DFT results

* Mg7InSn2 (space group I4/mmm): DFT (PBEsol) lowest optical phonon frequency at Γ (imaginary shown as negative) 48.44 cm-1
* Fe3Co3PdNi9 (space group Pm, #6), Pt at the Co position (Pt_Co) (next to 1 Co, 2 Fe, 7 Ni and 2 Pd), 1 in 6: r2SCAN+rVV10 (remark: doubtful: it includes the strain energy of another functional's geometry) substitution energy E_sub -0.25 eV
* Pt4Pd4Zn (space group I4/mmm), (100) surface, 8.2 Å film: vdW-DF2 (remark: doubtful: it includes the strain energy of another functional's geometry) surface energy γ 1.27 J/m2
* SrNiF6 (space group R-3m, #166), (11-20) surface plane, 10.7 Å film: HSE06 hybrid DFT ionisation energy 10.82 eV
* Ba2Cu2O3 (space group C2/m): r2SCAN+D4 formation energy per atom -1.84 eV atom⁻¹
* BaCuAgO2 (space group C2/c, #15): SevenNet-0 (machine-learned potential) bulk modulus K 60 GPa
* Sc3Pt2 (space group P-3m1, #164), (10-10) surface plane, 7.9 Å film: DFT (PBEsol) work function Φ 3.90 eV
* TiVMoCo (space group P4mm, #99), (110) surface plane, 10.6 Å film: r2SCAN meta-GGA surface energy γ 2.43 J/m2